Calculated properties

We ran DFT (PBEsol) on Zr3ReAl3Si2 in #189 and found that its volume is 17.0 Å3/atom.
When Zn3Hg2S4Se in #119 is calculated with hybrid DFT (HSE06), the calculated smallest valence-to-conduction band gap at the same k-point is 1.283 eV.
We ran hybrid DFT (HSE06) on Mg3Pd4Ga2 in P-3m1 (-1.2% biaxial strain in the (0001) plane) and found that its calculated band-gap energy is 0.00 eV.
We ran r²SCAN+D3(BJ)-ATM+SOC on C6F4I2 in P21/c and found that its calculated smallest valence-to-conduction band gap at the same k-point is 3.221 eV.